First-principles data

Formula & System & Theory & Remark & Result \\
\hline
α-cristobalite SiO2(101) with 4.9 single silanols per nm² & reaction O-WF3(OH)2* + H2O → O-WF2(OH)3* + HF (co-reactant's ligand exchange; following O-H* + WF6 → O-WF5* + HF and then O-WF5* + H2O → O-WF4(OH)* + HF and then O-WF4(OH)* + H2O → O-WF3(OH)2* + HF; the grafted W is bonded to one O of the surface), 1.63 nm² cell & rev-vdW-DF2//r²SCAN+rVV10 & r2SCAN+rVV10 missed its lab check on barriers; a higher saddle may lie on the way & reaction barrier with respect to the adsorbed initial state 1.03 eV; barrier height measured from the separated reactants 0.22 eV; transition-state energy relative to the adsorbed products 0.44 eV; overall barrier E$_b$ (biggest climb from any state to a downstream state, up to and including desorption) 1.17 eV \\
clean Ge(001)-2×1 & reaction SiH2Br2(g) → SiH2Br* + Br* (dissociative adsorption; the two halves go to facing atoms of two dimer rows) at whichever two nearby dimer atoms give the lowest path (bare Ge and bare Ge), 2.56 nm² cell & r²SCAN+rVV10 & this method missed its lab check on barriers; no saddle was found; the barrier from the intact adsorbed state is unknown & forward barrier from the beginning of the reaction path 0.00 eV \\
β-phase Si$_3$N$_4$(0001) at coverages of 6.0 NH$_2$ nm⁻² and 6.0 NH nm⁻² & reaction Al-N-H* + SiH2Cl2 → Al-N-SiH2Cl* + HCl (next cycle's ligand exchange; following N-H* + AlMe3 → N-AlMe2* + CH4 and then N-AlMe2* + NH3 → N-AlMe(NH2)* + CH4 and then N-AlMe(NH2)* + NH3 → N-Al(NH2)2* + CH4; the grafted Al is bonded to one N and two NH2 of the surface), 1.50 nm² cell & r²SCAN+rVV10 & this method missed its lab check on barriers & reaction barrier with respect to the adsorbed initial state 0.46 eV; barrier height measured from the separated reactants -0.91 eV; transition-state energy relative to the adsorbed products 0.04 eV; overall barrier E$_b$ (biggest climb from any state to a downstream state, up to and including desorption) 1.25 eV \\